First-principles data

[DFT-PBE] Sc2AlGaO6 in R3: ScAlO3–ScGaO3 mixing energy (R3c endmembers as reference) = 4.606 meV/atom